Formula; Symmetry; Case; Theory; Remark; Calculated bandgap [eV]; experiment
GeSi2N4; Imma, #74; biaxially strained by +1.6% in the (001) plane; PBE+D3; -; 1.69; -
Sn2GeSi3N8; Pm, #6; biaxially strained by +3.6% in the (001) plane; HSE06@PBE; -; 2.96; -
WFeCu2Sb2; P4mm; +4.5% uniaxial strain along [110]; DFT (PBEsol); -; 0.00; -
Pt4Pd; C2/m; +0.5% biaxial strain in the (001) plane; DFT (PBEsol); -; 0.00; -
AlBSb2; P-4m2, #115; -; r2SCAN0; -; 1.34; -
As; -; sheet; DFT (LDA); doubtful: it relaxed to a cell whose proportions differ from the given one's by over 8%; 0.07; -
SnZnO2; R3m, #160; -; DFT (PBE); -; 0.00; -
Sc2CS; P3m1, #156; biaxially strained by -0.75% in the (0001) plane; DFT (r2SCAN); -; 1.49; -
ScTaInC; P63mc; +1.6% biaxial strain in the (0001) plane; DFT (PBEsol); -; 0.00; -
AlBNAs; P-6m2; at 0.5 GPa; HSEsol; -; 0.30; -
SrHfO3; R3m; -; GW (G0W0@PBE); -; 5.51; SrHfO3 (cubic perovskite, Pm-3m): band gap 6.1 eV
brownmillerite-type Sr2In2O5; -; uniaxial strain ∥ [100]: +0.8%; HSE06@PBE; -; 2.26; -
InScN2; Cm; on the lattice of InGaN2; DFT (PBEsol); -; 1.90; -
KLaZr2O6; I-42m, #121; -; revTPSS; -; 3.75; -
CuN2; Cmcm, #63; pressurized to 20 GPa; DFT (LDA); -; 0.00; -
Pb4SiC3; P3m1, #156; pressurized to 6 GPa; rev-vdW-DF2; -; 0.00; -